AgCd3Cl8 (space group C2/m) / r²SCAN+rVV10 / density 4.16 g/cm³ / energy above competing phases 18 meV/atom / cohesive energy 2.64 eV/atom
Y2Te5 (space group Cmcm) / r²SCAN+D4 / shear modulus 24 GPa / Young's modulus 61 GPa
Sr2GdMoO6 (space group P21/c) / r²SCAN+U / formation energy -3.03 eV per atom
Bi8Se3 (space group R-3m) / optB86b-vdW / computed band gap 0.00 eV
B2 YIr (space group Pm-3m) / r²SCAN / reflectance at 58.4 nm by TDDFT 3.5 % / reflectance at 30.4 nm by TDDFT 2.71 % / depth of absorption at 58.4 nm by TDDFT 12.3 nm / depth of absorption at 30.4 nm by TDDFT 15.5 nm
La2Ni4AlSi3 (space group P-4m2) / r²SCAN / magnetic moment 0.00 μB per atom
LiNb2O5(100) (space group Cc) / r²SCAN / surface energy 0.71 J/m²
Cu2Ga2Te3S (space group C2) / r²SCAN+rVV10 / lattice thermal conductivity along a at 300 K by the Boltzmann equation in r2SCAN 8.38 W/(m K) / lattice thermal conductivity along b at 300 K by the Boltzmann equation in r2SCAN 8.08 W/(m K) / lattice thermal conductivity along c at 300 K by the Boltzmann equation in r2SCAN 7.91 W/(m K) / free path beyond which half of the heat is carried at 300 K by the Boltzmann equation in r2SCAN 121.5 nm / mean lattice thermal conductivity with one isotope of each element at 300 K by the Boltzmann equation in r2SCAN 8.26 W/(m K) / share of the heat-carrying phonons' scattering that is by four-phonon collisions in r2SCAN with dispersion forces at 300 K 13.8 %
Ga2GeO5 (space group Pnnm) / r²SCAN+rVV10 / volume 12.2 Å³ per atom
zinc-blende CdSe, temperature: 150 / r²SCAN+rVV10 / lattice thermal conductivity in its best direction at 150 K by the Boltzmann equation in r2SCAN 18.66 W/(m K) / mean lattice thermal conductivity with one isotope of each element at 150 K by the Boltzmann equation in r2SCAN 20.67 W/(m K) / share of the heat-carrying phonons' scattering that is by four-phonon collisions at 150 K by the Boltzmann equation in r2SCAN 29.0 % / free path beyond which half of the heat is carried at 150 K by the Boltzmann equation in r2SCAN 382.6 nm / lattice thermal conductivity along a at 150 K by the Boltzmann equation in r2SCAN 18.66 W/(m K) / lattice thermal conductivity along b at 150 K by the Boltzmann equation in r2SCAN 18.66 W/(m K)
Sc4GaS3 (space group C2/m) / r²SCAN / resistivity at 300 K of a square wire 8 nm wide in r2SCAN 52.0 μΩ cm
CsCl-type ScRu / r²SCAN / phonon-limited resistivity at 300 K along the best direction in r2SCAN 6.64 μΩ cm / ratio of the highest to the lowest resistivity by direction in r2SCAN 1.00 / phonon-limited resistivity at 77 K by Ziman's formula in r2SCAN 0.98 μΩ cm / rise of the phonon-limited resistivity with temperature at 300 K in r2SCAN 0.365 % per K / Drude lifetime of the electrons at 300 K 12.77 fs / plasma energy in r2SCAN 7.60 eV
YCu4In (space group F-43m) / r²SCAN / volume 15.5 Å³ per atom
CeRu2Ge2 (space group I4/mmm) / r²SCAN / magnetic moment 0.19 μB per atom; vs experiment: saturation moment per atom 0.43 μB
Y2Pd7Al12 (space group P-6) / r²SCAN / bulk modulus 125 GPa
HfTa3C2 (space group P-3m1) / r²SCAN, from the optical spectrum / plasma energy of the free electrons 3.06 eV
NiAs-type VP(20-21) (space group P63/mmc) / r²SCAN / surface energy 1.90 J/m²
V4O7 (space group P-1) / r²SCAN / largest atomic moment 1.29 μB / magnetisation 0.64 T / lead of parallel spins over the best other order 28 meV per magnetic atom
Mg2IrSn (space group F-43m) / r²SCAN / density 8.62 g/cm³ / energy above competing phases 196 meV/atom / cohesive energy 3.71 eV/atom / states at Fermi level 0.32 per eV per atom
Pd3Pb2Te2 (space group Pmmn) / r²SCAN+rVV10 / plasma frequency along a 3.35 eV / plasma frequency along b 3.21 eV / plasma frequency along c 2.78 eV / highest plasma frequency of any direction 3.35 eV
TiZnGa2 (space group P4/mmm) / r²SCAN / redness a* less yellowness b* -2.1
CoMn2O4 (space group I41/amd) / r²SCAN+U, with HSE06's ε∞ / highest vibration at Γ, with the longitudinal shift 722 cm⁻¹
ErCoRu (space group Imma) / r²SCAN / volume 16.3 Å³ per atom
Zn2TiO4(103) (space group P4322) / r²SCAN+rVV10 / surface energy 1.47 J/m²
ThSi2(11-20) (space group P6/mmm) / r²SCAN / surface energy 0.96 J/m²
Y3GaS2 (space group Immm) / Boltzmann equation in r²SCAN (remark: without scattering by electrons; metallic, and in good metals electrons carry most of the heat; the lattice part leaves out scattering by electrons, so may be too high) / ratio of the best direction's lattice thermal conductivity to the worst's at 300 K by the Boltzmann equation in r2SCAN 1.74 / lattice thermal conductivity in its worst direction at 300 K by the Boltzmann equation in r2SCAN 10.60 W/(m K) / mean lattice thermal conductivity in r2SCAN at 300 K 13.8 W/(m K)
ZnBeO2 (space group I-42d) / HSE06 / least vertical distance from the electrons' band to the next, near its edge, in HSE06, up to 5 eV 2.76 eV
Ag2HgGeSe3S (space group P1), (001) surface / r²SCAN (remark: may be polar) / surface energy 0.32 J/m²
Cu3Mo2O8(OH)2 (space group P-1) / Boltzmann equation in the hybrid HSE06 (remark: without scattering by spins) / ratio of the best direction's lattice thermal conductivity to the worst's at 300 K by the Boltzmann equation in HSE06 1.98 / lattice thermal conductivity in its worst direction at 300 K by the Boltzmann equation in HSE06 1.13 W/(m K) / mean lattice thermal conductivity at 300 K by the Boltzmann equation in HSE06 1.69 W/(m K)
α-Y2Si2O7 (space group P-1) / AMSET (on r²SCAN's bands) / mobility of electrons in the photodiode 19.1 cm²/(V s) / mobility of holes in the photodiode 0.6 cm²/(V s)
Cu6Sn5 (space group C2/c), (21-1) surface / r²SCAN / work function 4.54 eV
PrAg2In (space group Fm-3m) / r²SCAN (remark: 4f moments left out) / magnetic moment 0.00 μB per atom